Relaxed structures from a DFT study of P on B's site at the B core of the 30° Shockley partial in BAs (F-43m)

They can include metastable forms and reference structures, such as a clean host or a free molecule. Learned potentials proposed many of the starting structures, and made any amorphous part.

The defect in the dipole's cell (As288B287P), relaxed in r2SCAN:
576
Lattice="18.0959 -16.6167 0.8433 17.1672 16.6167 -0.6945 0 0 13.5337" pbc="T T T"
As 10.542 7.945 -0.267
B 12.514 8.639 -0.169
B 24.274 8.66 -0.21
B 14.567 3.08 -0.054
As 14.496 5.15 -0.113
As 20.415 5.167 -0.092
B 16.469 5.814 -0.09
B 22.348 5.876 -0.137
As 16.258 7.864 -0.104
As 22.341 7.938 -0.147
P 18.419 8.632 -0.102
As 12.534 10.722 -0.147
As 18.432 10.924 -0.074
B 14.509 11.407 -0.085
B 20.43 11.424 -0.096
As 18.51 2.405 -0.019
B 20.445 3.098 -0.046
As 14.563 13.483 -0.017
As 20.435 13.501 -0.041
B 16.536 14.18 0.009
As 16.668 -0.357 0.088
B 12.749 0.318 0.094
B 18.596 0.334 0.067
B 22.655 -2.411 0.224
As 10.816 -0.38 0.15
B 10.923 -2.45 0.254
As 24.708 -5.857 0.379
B 9.045 -5.226 0.408
As 9.01 -3.169 0.403
As 26.684 -3.018 0.422
As 7.1 -5.908 0.501
B 26.678 -5.131 0.471
B 5.219 -2.45 0.611
As 5.319 -0.365 0.741
B 28.702 -2.373 0.774
B 3.393 0.342 0.807
As 34.761 -0.343 0.972
B 32.846 0.357 1.019
As 3.558 2.427 1
B 5.561 3.102 1.075
As 28.849 -0.293 1.155
As 5.597 5.181 1.153
B 29.114 3.186 1.296
As 29.142 5.234 1.323
B 7.582 5.849 1.318
B 25.258 5.919 1.443
As 25.251 7.968 1.45
B 9.56 8.66 1.391
As 9.62 2.341 1.496
As 27.181 2.524 1.487
As 11.548 5.154 1.498
As 23.331 5.192 1.543
As 13.479 7.935 1.55
As 21.44 2.414 1.647
B 11.588 3.072 1.567
B 23.362 3.126 1.583
As 17.463 5.16 1.623
B 19.423 5.815 1.609
B 13.515 5.854 1.564
B 15.444 8.642 1.621
B 21.393 8.641 1.566
As 15.476 10.719 1.61
As 21.356 10.704 1.591
B 21.533 0.342 1.729
As 15.572 2.401 1.663
B 17.518 3.09 1.66
B 17.433 11.429 1.665
As 17.494 13.507 1.697
B 19.464 14.177 1.682
B 17.749 -13.473 1.844
As 13.75 -0.363 1.795
As 19.602 -0.354 1.761
As 25.397 -0.295 1.753
B 9.792 0.293 1.816
B 15.68 0.331 1.765
As 19.501 7.864 1.761
As 15.789 -14.169 1.854
As 17.799 -11.402 1.906
B 19.762 -10.714 1.923
As 19.78 -8.64 1.949
B 15.869 -7.945 1.945
As 15.852 -5.877 1.933
B 17.799 -5.187 1.922
As 11.905 -3.133 1.942
As 17.753 -3.117 1.873
B 13.836 -2.434 1.883
B 19.697 -2.425 1.87
B 13.916 -10.696 1.958
As 13.923 -8.634 1.975
B 21.744 -7.953 1.991
As 21.737 -5.875 1.974
B 11.949 -5.201 1.986
B 23.699 -5.175 2.036
As 23.666 -3.096 1.966
B 25.617 -2.359 2.022
As 25.69 -8.668 2.139
B 10.032 -7.968 2.069
As 10.017 -5.916 2.074
B 8.058 -2.523 2.143
As 27.671 -5.856 2.208
B 6.132 -5.235 2.222
B 27.164 0.571 2.173
As 6.138 -3.181 2.268
B 29.656 -5.19 2.378
As 29.699 -3.11 2.451
B 31.701 -2.436 2.528
As 8.078 -0.533 2.538
As 2.395 -0.346 2.49
B 6.267 0.326 2.458
B 0.468 0.351 2.542
As 31.896 -0.35 2.696
B 30.02 0.351 2.776
As 6.534 2.383 2.776
As 30.079 2.454 2.927
B 28.172 5.927 3.034
B 8.567 3.019 3.094
B 26.208 3.289 3.139
As 8.57 5.127 3.059
As 26.212 5.293 3.132
As 10.54 7.945 3.12
B 10.546 5.846 3.154
B 22.352 5.87 3.247
B 12.51 8.64 3.229
B 24.287 8.636 3.176
As 12.532 10.726 3.242
As 12.618 2.388 3.304
As 24.329 2.457 3.279
B 14.569 3.094 3.329
B 20.453 3.088 3.34
As 14.516 5.166 3.274
As 20.418 5.154 3.31
B 16.474 5.857 3.299
As 16.454 7.928 3.292
As 22.35 7.935 3.257
B 18.402 8.642 3.327
As 18.434 10.714 3.319
B 14.508 11.407 3.311
B 20.386 11.4 3.296
As 20.417 13.474 3.348
B 18.614 0.334 3.446
B 24.361 0.366 3.391
As 18.515 2.404 3.365
As 14.557 13.484 3.375
B 16.528 14.182 3.409
As 18.704 -14.174 3.522
B 20.683 -13.482 3.544
As 10.843 -0.379 3.539
As 16.681 -0.357 3.467
As 22.479 -0.341 3.459
B 12.771 0.318 3.479
B 14.846 -13.463 3.574
As 14.882 -11.395 3.628
As 20.735 -11.408 3.614
B 16.832 -10.707 3.608
As 16.844 -8.637 3.632
B 18.798 -7.948 3.636
As 18.785 -5.877 3.623
B 14.871 -5.19 3.624
B 20.739 -5.188 3.645
As 14.826 -3.122 3.577
As 20.695 -3.117 3.588
B 10.926 -2.458 3.642
B 16.763 -2.428 3.552
B 22.641 -2.411 3.611
B 22.712 -10.728 3.677
As 11.009 -8.645 3.741
As 22.732 -8.645 3.7
B 12.949 -7.946 3.678
As 12.932 -5.885 3.667
B 24.705 -7.955 3.796
As 24.71 -5.859 3.762
B 9.056 -5.264 3.801
As 9.024 -3.221 3.795
As 26.698 -3.032 3.799
As 7.104 -5.927 3.888
B 26.684 -5.138 3.852
B 5.197 -2.457 3.996
B 27.225 0.567 3.997
B 28.729 -2.39 4.137
As 5.268 -0.361 4.122
B 3.364 0.347 4.206
As 28.981 -0.317 4.416
As 34.745 -0.343 4.38
B 32.821 0.355 4.429
As 3.55 2.432 4.388
B 5.553 3.109 4.46
As 5.593 5.185 4.539
B 29.133 3.194 4.644
As 27.213 2.515 4.717
As 29.149 5.238 4.694
B 7.579 5.85 4.702
B 9.558 8.661 4.777
As 9.626 2.342 4.883
B 11.595 3.072 4.95
As 11.554 5.155 4.88
As 23.328 5.192 4.937
B 13.52 5.858 4.943
B 25.256 5.917 4.857
As 13.506 7.937 4.926
As 25.253 7.964 4.859
B 21.348 8.629 4.946
As 25.524 -0.281 5.012
As 15.578 2.405 5.043
As 21.436 2.412 5.042
B 17.52 3.097 5.042
B 23.356 3.126 4.975
As 17.469 5.167 4.997
B 19.415 5.859 4.986
As 19.405 7.929 4.994
B 15.471 8.632 4.972
As 15.49 10.706 4.993
As 21.348 10.691 4.966
B 17.45 11.401 5.015
B 15.696 0.334 5.145
B 21.516 0.341 5.138
As 17.498 13.475 5.072
B 19.455 14.17 5.062
As 15.783 -14.17 5.245
B 17.745 -13.474 5.233
As 13.773 -0.364 5.172
As 19.593 -0.355 5.163
B 9.833 0.292 5.236
As 17.796 -11.402 5.291
B 13.92 -10.694 5.336
B 19.761 -10.713 5.308
As 19.78 -8.638 5.333
B 15.87 -7.944 5.328
As 15.853 -5.878 5.317
B 17.799 -5.188 5.306
As 11.918 -3.142 5.322
As 17.753 -3.118 5.257
As 23.679 -3.084 5.343
B 13.846 -2.437 5.264
B 19.695 -2.426 5.257
As 13.925 -8.633 5.357
B 21.745 -7.95 5.376
As 21.74 -5.87 5.357
B 11.955 -5.211 5.369
B 23.705 -5.169 5.417
B 25.642 -2.346 5.385
As 25.689 -8.667 5.524
B 10.04 -7.987 5.458
As 10.03 -5.946 5.458
B 8.062 -2.574 5.531
As 27.668 -5.854 5.595
B 6.122 -5.247 5.602
As 6.125 -3.194 5.649
B 29.649 -5.184 5.768
As 29.686 -3.099 5.846
As 8.059 -0.563 5.833
B 6.241 0.325 5.836
B 31.682 -2.429 5.92
As 2.381 -0.352 5.875
B 0.474 0.354 5.925
As 31.798 -0.337 6.109
B 29.85 0.386 6.197
As 6.532 2.387 6.16
As 30.029 2.467 6.318
As 8.571 5.13 6.442
B 28.182 5.903 6.417
B 8.572 3.023 6.478
B 26.27 3.116 6.511
As 26.249 5.198 6.509
B 10.549 5.847 6.534
As 10.547 7.945 6.5
B 22.341 5.877 6.63
As 22.331 7.94 6.62
B 12.52 8.637 6.598
B 24.268 8.647 6.556
As 12.538 10.72 6.62
B 24.511 0.378 6.74
As 12.63 2.394 6.685
As 18.512 2.407 6.747
As 24.351 2.437 6.654
B 14.578 3.099 6.71
B 20.445 3.103 6.721
As 14.523 5.171 6.653
As 20.405 5.171 6.674
B 16.478 5.864 6.675
As 16.459 7.935 6.663
B 18.409 8.635 6.667
As 18.428 10.706 6.691
B 14.513 11.403 6.682
B 20.38 11.394 6.672
As 20.409 13.467 6.727
As 22.56 -0.343 6.82
B 18.601 0.335 6.833
As 14.563 13.478 6.75
B 16.535 14.173 6.776
As 18.707 -14.173 6.907
B 20.681 -13.477 6.931
B 16.763 -2.429 6.936
As 10.902 -0.383 6.92
As 16.676 -0.357 6.854
B 12.805 0.325 6.851
B 14.823 -13.469 6.962
As 14.872 -11.397 7.013
As 20.734 -11.405 6.999
B 16.827 -10.709 6.993
As 16.842 -8.637 7.016
B 18.798 -7.948 7.02
As 18.786 -5.876 7.007
B 14.872 -5.193 7.009
B 20.742 -5.186 7.028
As 14.828 -3.125 6.962
As 20.701 -3.112 6.97
B 10.944 -2.469 7.021
B 22.655 -2.412 6.991
B 22.711 -10.727 7.063
As 11.012 -8.663 7.128
As 22.731 -8.644 7.084
B 12.95 -7.955 7.063
As 12.934 -5.891 7.053
As 24.707 -5.856 7.147
B 24.703 -7.954 7.18
B 9.064 -5.296 7.169
B 26.678 -5.13 7.238
As 9.051 -3.271 7.164
As 26.683 -3.018 7.188
As 7.1 -5.925 7.266
B 5.186 -2.464 7.376
B 28.701 -2.372 7.541
As 5.234 -0.361 7.504
B 3.338 0.35 7.587
As 34.752 -0.349 7.74
B 32.842 0.356 7.787
As 3.546 2.433 7.773
As 28.849 -0.293 7.922
B 5.557 3.102 7.85
As 5.594 5.182 7.924
B 29.114 3.186 8.064
As 29.142 5.233 8.093
B 7.58 5.849 8.086
B 25.258 5.915 8.209
As 25.254 7.962 8.213
B 9.559 8.66 8.154
As 9.647 2.352 8.264
As 27.181 2.523 8.255
B 11.607 3.083 8.33
B 23.362 3.124 8.35
As 11.559 5.162 8.261
As 23.331 5.191 8.304
B 13.523 5.863 8.322
As 13.507 7.941 8.304
As 19.407 7.929 8.33
B 15.471 8.635 8.344
B 21.351 8.631 8.319
As 21.352 10.694 8.34
As 15.578 2.405 8.426
As 21.44 2.412 8.409
B 17.521 3.098 8.425
As 17.47 5.168 8.372
B 19.415 5.86 8.361
As 15.488 10.71 8.373
B 17.449 11.403 8.387
B 19.453 14.171 8.443
As 19.602 -0.354 8.529
As 25.397 -0.295 8.52
B 15.695 0.334 8.532
B 21.534 0.341 8.496
As 17.496 13.478 8.451
As 15.787 -14.17 8.622
B 17.745 -13.471 8.613
As 17.754 -3.118 8.641
B 13.849 -2.437 8.648
B 19.698 -2.426 8.638
As 8.077 -0.569 8.581
As 13.774 -0.364 8.562
B 9.9 0.303 8.585
As 17.797 -11.401 8.674
B 13.917 -10.697 8.726
B 19.76 -10.712 8.692
As 13.923 -8.635 8.744
As 19.779 -8.638 8.717
B 15.869 -7.945 8.713
As 15.853 -5.878 8.702
As 21.736 -5.874 8.742
B 17.799 -5.187 8.69
As 11.922 -3.143 8.71
As 23.666 -3.096 8.733
B 10.04 -7.988 8.837
B 21.743 -7.952 8.76
As 10.031 -5.946 8.842
B 11.957 -5.212 8.752
B 23.698 -5.175 8.803
B 25.617 -2.358 8.789
As 25.69 -8.667 8.905
B 8.081 -2.578 8.859
B 27.164 0.571 8.942
As 27.671 -5.856 8.974
B 6.127 -5.241 8.983
As 6.136 -3.186 9.024
B 29.656 -5.19 9.141
As 29.698 -3.11 9.217
B 6.313 0.308 9.188
B 31.7 -2.436 9.292
As 2.371 -0.351 9.263
B 0.454 0.353 9.309
As 31.894 -0.351 9.463
B 30.02 0.351 9.545
As 6.557 2.373 9.538
As 30.079 2.454 9.696
As 8.575 5.128 9.823
B 28.172 5.927 9.806
B 8.583 3.019 9.861
B 26.208 3.289 9.907
As 26.212 5.294 9.9
B 10.55 5.849 9.915
As 10.541 7.947 9.881
B 24.288 8.637 9.935
As 24.329 2.457 10.045
As 14.519 5.169 10.033
As 20.418 5.154 10.036
B 22.353 5.871 10.01
As 16.455 7.929 10.033
As 22.352 7.935 9.982
B 12.511 8.642 9.972
B 18.403 8.642 10.007
As 12.533 10.726 10.004
B 20.388 11.402 10.046
As 12.625 2.394 10.069
As 18.515 2.404 10.128
B 14.575 3.097 10.093
B 20.453 3.088 10.101
B 16.475 5.859 10.052
As 18.436 10.714 10.061
B 14.509 11.407 10.063
As 14.557 13.484 10.139
As 20.422 13.475 10.103
As 16.68 -0.357 10.238
As 22.478 -0.341 10.227
B 12.78 0.323 10.23
B 18.614 0.334 10.216
B 24.361 0.366 10.159
B 16.528 14.181 10.154
As 18.701 -14.174 10.29
B 14.845 -13.463 10.342
B 20.68 -13.479 10.316
As 14.826 -3.121 10.348
B 16.763 -2.428 10.321
As 10.867 -0.38 10.3
As 14.881 -11.395 10.397
As 20.733 -11.407 10.383
B 16.831 -10.706 10.377
B 22.712 -10.73 10.447
As 16.844 -8.636 10.4
B 12.949 -7.946 10.448
B 18.798 -7.948 10.405
As 12.932 -5.885 10.439
As 18.785 -5.877 10.392
B 14.872 -5.189 10.394
B 20.739 -5.188 10.413
As 20.695 -3.117 10.356
B 10.938 -2.459 10.399
B 22.641 -2.411 10.378
As 11.009 -8.644 10.516
As 22.732 -8.645 10.468
As 24.71 -5.859 10.529
B 9.06 -5.266 10.543
As 9.039 -3.224 10.538
B 24.705 -7.955 10.563
As 7.107 -5.924 10.645
B 26.684 -5.138 10.618
As 26.698 -3.033 10.566
B 5.203 -2.456 10.755
B 27.225 0.567 10.766
B 28.729 -2.39 10.903
As 5.29 -0.362 10.884
B 3.372 0.345 10.952
As 34.743 -0.343 11.146
As 28.981 -0.317 11.184
B 32.82 0.355 11.198
As 3.557 2.427 11.15
B 5.567 3.092 11.229
As 5.599 5.176 11.304
B 29.133 3.194 11.413
As 27.213 2.516 11.485
As 29.148 5.239 11.464
B 7.583 5.848 11.468
B 9.559 8.661 11.54
As 9.642 2.348 11.649
As 11.554 5.159 11.644
B 25.256 5.922 11.624
As 19.502 7.863 11.561
As 25.25 7.971 11.623
B 11.6 3.08 11.715
B 23.357 3.128 11.741
As 17.463 5.161 11.748
As 23.329 5.194 11.699
B 19.423 5.815 11.74
B 13.518 5.857 11.702
As 13.481 7.937 11.679
B 15.444 8.642 11.695
B 21.397 8.641 11.696
As 21.359 10.706 11.714
B 17.437 11.424 11.739
As 25.524 -0.281 11.78
As 15.573 2.402 11.809
As 21.435 2.414 11.805
B 17.519 3.09 11.809
As 15.479 10.716 11.756
As 17.5 13.504 11.827
B 19.469 14.176 11.821
As 8.042 -0.54 11.879
As 13.751 -0.363 11.947
As 19.592 -0.354 11.931
B 15.682 0.331 11.915
B 21.515 0.342 11.905
As 15.783 -14.17 12.013
B 17.744 -13.474 12.001
As 17.751 -3.118 12.026
B 13.838 -2.434 12.033
B 19.694 -2.426 12.025
B 9.865 0.298 11.965
As 17.796 -11.402 12.059
B 13.919 -10.693 12.105
B 19.761 -10.713 12.076
As 13.924 -8.632 12.127
As 19.78 -8.638 12.101
B 15.869 -7.943 12.097
B 21.746 -7.95 12.143
As 15.852 -5.877 12.086
As 21.741 -5.87 12.124
B 11.95 -5.202 12.137
B 17.798 -5.187 12.074
As 11.908 -3.134 12.096
As 23.679 -3.084 12.111
B 10.032 -7.967 12.228
As 10.018 -5.915 12.231
B 23.706 -5.169 12.184
B 8.076 -2.525 12.243
B 25.642 -2.346 12.152
As 25.69 -8.668 12.288
As 27.668 -5.854 12.361
B 6.136 -5.231 12.364
As 6.146 -3.175 12.403
B 29.649 -5.184 12.531
As 29.686 -3.099 12.612
As 2.406 -0.347 12.637
B 6.343 0.309 12.609
B 31.682 -2.429 12.684
B 0.487 0.351 12.688
As 31.799 -0.337 12.877
As 6.555 2.374 12.926
B 29.85 0.385 12.965
As 30.03 2.467 13.085
B 8.576 3.023 13.243
As 8.573 5.129 13.206
B 28.179 5.911 13.185
B 26.27 3.119 13.278
As 26.247 5.202 13.276
B 10.549 5.848 13.301
As 24.351 2.439 13.421
B 24.511 0.379 13.507
As 12.612 2.387 13.456
As 22.56 -0.342 13.587
As 18.712 -14.175 13.671
B 14.823 -13.469 13.729
B 20.687 -13.481 13.695
As 14.821 -3.122 13.731
As 20.702 -3.112 13.737
B 16.758 -2.428 13.704
As 14.873 -11.397 13.78
As 20.737 -11.409 13.765
B 16.827 -10.709 13.76
B 22.715 -10.731 13.827
As 16.843 -8.637 13.783
As 22.733 -8.646 13.849
B 12.946 -7.949 13.83
B 18.798 -7.948 13.787
As 12.927 -5.885 13.821
As 18.787 -5.876 13.774
B 14.868 -5.19 13.776
B 20.743 -5.186 13.795
As 11.005 -8.651 13.896
B 24.705 -7.955 13.946
